1. amorphous In-Ga-Zn oxide (In:Ga:Zn = 1:4:1), O atom (bonded to 4 Ga; 2.32 Å from the defect) at interstitial H (charge -1; as a hydroxyl; nearest metals Ga at 2.4 Å, Ga at 2.4 Å, Ga at 2.4 Å, Ga at 2.5 Å and Ga at 2.8 Å): HSE06 on r2SCAN geometries (remark: such values missed their lab check; a learned potential made the glass; it may ionize in a larger cell; metals trap two of the electrons, and in HSE06 such forms are almost never as stable as charge +1) oxygen-17 quadrupolar coupling C_Q 3.80 MHz
2. low-density a-InGaZnO4 model with ρ = 5.53 g·cm⁻³, O atom (neighbours Zn at 1.98 Å (which has 4 O), In at 2.06 Å (5 O), In at 2.07 Å (5 O), In at 2.48 Å (6 O); 2.63 Å from the defect) at an O vacancy holding one H (charge +1; as H on metal; the missing O was bonded to 3 In and 1 Ga; nearest metals Ga at 1.9 Å, In at 2.2 Å, In at 2.4 Å, In at 2.6 Å and Zn at 3.3 Å): HSE06 on r2SCAN geometries (remark: such values missed their lab check; a learned potential made the glass; includes a lasting rearrangement of the glass) oxygen-17 quadrupolar coupling C_Q 3.62 MHz, EFG asymmetry parameter η 0.29
3. amorphous-phase In2O3, O atom (bonded to 4 In; 3.89 Å from the defect) at interstitial H (charge +1; as a hydroxyl; nearest metals In at 2.5 Å, In at 2.5 Å, In at 2.7 Å, In at 2.8 Å and In at 2.9 Å): LAK on r2SCAN geometries (remark: such values missed their lab check; a learned potential made the glass) oxygen-17 quadrupolar coupling C_Q -1.51 MHz
4. amorphous In-Ga-Zn-O (In:Ga:Zn = 5:1:3), O atom (bonded to 3 In at 2.10 to 2.15 Å), pristine structure from quench run 1: DFT (r2SCAN) (remark: such values missed their lab check; a learned potential made the glass) oxygen-17 quadrupolar coupling C_Q 3.69 MHz, EFG asymmetry parameter η 0.27
5. a-In-Zn-O (cation ratio In:Zn = 1:1), O atom (bonded to 1 In and 3 Zn; 3.60 Å from the defect) at interstitial H (charge -1; as H on metal; nearest metals Zn at 1.6 Å, In at 2.1 Å, In at 2.3 Å, Zn at 2.6 Å and Zn at 3.1 Å): HSE06 on r2SCAN geometries (remark: such values missed their lab check; a learned potential made the glass; usually not the lowest form at this charge; includes a lasting rearrangement of the glass) oxygen-17 quadrupolar coupling C_Q -2.69 MHz
6. amorphous In-Ga-Zn oxide (In:Ga:Zn = 3:1:2), O atom (bonded to 3 In at 2.12 to 2.23 Å), defect-free, quenched sample 7: r2SCAN with semicore states (remark: such values missed their lab check; a learned potential made the glass) oxygen-17 quadrupolar coupling C_Q 2.16 MHz
7. amorphous In-Ga-Zn-O (In:Ga:Zn = 4:2:3), O atom (bonded to 2 In and 1 Ga; to 3 In and 1 Ga without the defect; 3.71 Å from the defect) at interstitial H (charge +1; as a hydroxyl; nearest metals Zn at 2.4 Å, In at 2.5 Å, Zn at 2.6 Å, In at 2.7 Å and Ga at 3.0 Å): DFT (r2SCAN) (remark: such values missed their lab check; a learned potential made the glass) oxygen-17 quadrupolar coupling C_Q 3.97 MHz, EFG asymmetry parameter η 0.77
8. amorphous In-Ga-Zn oxide (In:Ga:Zn = 3:1:1), O atom (bonded to 1 In and 2 Ga; 3.01 Å from the defect) at interstitial H (charge +1; as a hydroxyl; nearest metals Ga at 2.4 Å, Zn at 2.7 Å, Zn at 2.8 Å, Zn at 2.9 Å and Ga at 3.0 Å): HSE06 on r2SCAN geometries (remark: such values missed their lab check; a learned potential made the glass) oxygen-17 quadrupolar coupling C_Q 6.11 MHz
9. amorphous In-Ga-Zn-O (In:Ga:Zn = 2:1:2), O atom (bonded to 1 In, 1 Ga and 2 Zn; 3.93 Å from the defect) at an O vacancy holding one H (charge -1; as H on metal; the missing O was bonded to 3 In and 1 Ga; nearest metals Ga at 1.6 Å, In at 2.2 Å, In at 2.4 Å, In at 2.5 Å and Ga at 3.4 Å): DFT (r2SCAN) (remark: such values missed their lab check; a learned potential made the glass; it may ionize in a larger cell; metals trap two of the electrons, and in HSE06 such forms are almost never as stable as charge +1; includes a lasting rearrangement of the glass) oxygen-17 quadrupolar coupling C_Q 2.44 MHz, EFG asymmetry parameter η 0.76
10. a-In-Zn-O (cation ratio In:Zn = 5:1), O atom (bonded to 2 In and 2 Zn at 1.94 to 2.30 Å), pristine structure from quench run 1: r2SCAN with semicore states (remark: such values missed their lab check; a learned potential made the glass) oxygen-17 quadrupolar coupling C_Q 1.82 MHz
11. amorphous In-Ga-Zn oxide (In:Ga:Zn = 2:1:3), O atom (bonded to 2 In and 2 Zn; 3.46 Å from the defect) at interstitial H (charge +1; as a hydroxyl; nearest metals Zn at 2.4 Å, Zn at 2.4 Å, In at 2.7 Å, In at 2.8 Å and In at 2.8 Å): LAK on r2SCAN geometries (remark: such values missed their lab check; a learned potential made the glass) oxygen-17 quadrupolar coupling C_Q -1.37 MHz
12. amorphous-phase Ga2O3, O atom (bonded to 3 Ga; 3.71 Å from the defect) at an O vacancy holding two H (charge +2; as one H on metal and a hydroxyl; the missing O was bonded to 4 Ga; nearest metals Ga at 1.8 Å, Ga at 2.1 Å, Ga at 2.2 Å, Ga at 2.4 Å and Ga at 3.3 Å): HSE06 on r2SCAN geometries (remark: such values missed their lab check; a learned potential made the glass) oxygen-17 quadrupolar coupling C_Q 6.26 MHz
13. amorphous In-Zn oxide (In:Zn = 1:5), O atom (bonded to 5 Zn; 2.62 Å from the defect) at interstitial H (charge -1; as H on metal; nearest metals Zn at 1.6 Å, In at 2.1 Å, Zn at 2.6 Å, Zn at 3.2 Å and Zn at 3.2 Å): DFT (r2SCAN) (remark: such values missed their lab check; a learned potential made the glass; usually not the lowest form at this charge) oxygen-17 quadrupolar coupling C_Q 2.45 MHz, EFG asymmetry parameter η 0.20
14. a-Ga-Zn-O (cation ratio Ga:Zn = 1:1), O atom (bonded to 3 Zn; 2.97 Å from the defect) at an O vacancy holding two H (charge +2; as one H on metal and a hydroxyl; the missing O was bonded to 2 Ga and 1 Zn; nearest metals Ga at 1.7 Å, Ga at 2.1 Å, Zn at 2.2 Å, Zn at 3.3 Å and Zn at 3.5 Å): LAK on r2SCAN geometries (remark: such values missed their lab check; a learned potential made the glass) oxygen-17 quadrupolar coupling C_Q 4.52 MHz
15. a-In-Ga-O (cation ratio In:Ga = 3:1), O atom (bonded to 4 In; 2.92 Å from the defect) (the higher in coupling of 2 such) at an O vacancy holding two H (charge +2; as one H on metal and a hydroxyl; the missing O was bonded to 3 In; nearest metals In at 1.8 Å, In at 2.2 Å, In at 2.3 Å, In at 3.7 Å and In at 3.7 Å): LAK on r2SCAN geometries (remark: such values missed their lab check; a learned potential made the glass) oxygen-17 quadrupolar coupling C_Q 3.30 MHz
16. amorphous In-Ga-Zn-O (In:Ga:Zn = 1:1:4), O atom (bonded to 1 In, 1 Ga and 1 Zn; 3.15 Å from the defect) at interstitial H (charge -1; as a hydroxyl; nearest metals Ga at 2.4 Å, Zn at 2.5 Å, Zn at 2.6 Å, Ga at 2.8 Å and Ga at 3.0 Å): DFT (r2SCAN) (remark: such values missed their lab check; a learned potential made the glass; it may ionize in a larger cell; metals trap two of the electrons, and in HSE06 such forms are almost never as stable as charge +1) oxygen-17 quadrupolar coupling C_Q 5.25 MHz, EFG asymmetry parameter η 0.39
17. amorphous In-Ga-Zn-O (In:Ga:Zn = 2:3:1), O atom (of a hydroxyl; neighbours Ga at 1.90 Å (which has 4 O), Ga at 1.98 Å (3 O); H at 1.003 Å; 1.0 Å from the defect) at interstitial H (charge -1; as a hydroxyl; nearest metals Ga at 2.5 Å, Ga at 2.7 Å, In at 2.8 Å, In at 3.0 Å and Ga at 3.2 Å): HSE06 on r2SCAN geometries (remark: such values missed their lab check; a learned potential made the glass; it may ionize in a larger cell; metals trap two of the electrons, and in HSE06 such forms are almost never as stable as charge +1; the sign means little, as η is near 1) oxygen-17 quadrupolar coupling C_Q 5.58 MHz, EFG asymmetry parameter η 0.91
18. a-In-Ga-O (cation ratio In:Ga = 1:5), O atom (neighbours Ga at 1.84 Å (which has 5 O), Ga at 1.88 Å (5 O), Ga at 1.95 Å (4 O); 2.47 Å from the defect) at an O vacancy holding one H (charge -1; as H on metal; the missing O was bonded to 3 Ga; nearest metals Ga at 2.1 Å, Ga at 2.2 Å, Ga at 2.3 Å, Ga at 3.1 Å and Ga at 3.7 Å): HSE06 on r2SCAN geometries (remark: such values missed their lab check; a learned potential made the glass; metals trap two of the electrons, and in HSE06 such forms are almost never as stable as charge +1; includes a lasting rearrangement of the glass) oxygen-17 quadrupolar coupling C_Q 6.23 MHz, EFG asymmetry parameter η 0.16
19. amorphous In-Ga-Zn oxide (In:Ga:Zn = 1:3:6), O atom (bonded to 1 Ga and 3 Zn at 1.90 to 2.09 Å), defect-free, quenched sample 3: LAK on r2SCAN geometries (remark: such values missed their lab check; a learned potential made the glass) oxygen-17 quadrupolar coupling C_Q 3.01 MHz
20. amorphous Ga-Zn oxide (Ga:Zn = 2:1), O atom (bonded to 2 Ga and 1 Zn; 3.26 Å from the defect) at an O vacancy holding one H (charge -1; as H on metal; the missing O was bonded to 2 Ga and 2 Zn; nearest metals Ga at 1.1 Å, Ga at 1.7 Å, Zn at 2.5 Å, Ga at 3.2 Å and Zn at 3.4 Å): HSE06 on r2SCAN geometries (remark: such values missed their lab check; a learned potential made the glass; metals trap two of the electrons, and in HSE06 such forms are almost never as stable as charge +1; includes a lasting rearrangement of the glass) oxygen-17 quadrupolar coupling C_Q 6.29 MHz
21. amorphous In-Ga-Zn oxide (In:Ga:Zn = 1:1:2), O atom (bonded to 1 In, 1 Ga and 1 Zn; 3.00 Å from the defect) at an O vacancy holding one H (charge +1; as H on metal; the missing O was bonded to 1 Ga and 2 Zn; nearest metals Zn at 1.7 Å, Zn at 1.8 Å, Ga at 2.6 Å, Zn at 3.1 Å and Ga at 3.2 Å): LAK on r2SCAN geometries (remark: such values missed their lab check; a learned potential made the glass) oxygen-17 quadrupolar coupling C_Q 4.47 MHz
22. amorphous In-Ga-Zn-O (In:Ga:Zn = 5:1:6), O atom (bonded to 2 In and 1 Ga; 3.64 Å from the defect) at interstitial H (charge +1; as a hydroxyl; nearest metals Zn at 2.2 Å, Zn at 2.5 Å, In at 2.6 Å, In at 2.7 Å and Ga at 2.9 Å): DFT (r2SCAN) (remark: such values missed their lab check; a learned potential made the glass) oxygen-17 quadrupolar coupling C_Q 4.77 MHz, EFG asymmetry parameter η 0.66
23. a-In-Ga-O (cation ratio In:Ga = 1:2), O atom (bonded to 2 In and 2 Ga at 1.83 to 2.27 Å), pristine structure from quench run 1: HSE06 on r2SCAN geometries (remark: such values missed their lab check; a learned potential made the glass) oxygen-17 quadrupolar coupling C_Q -1.66 MHz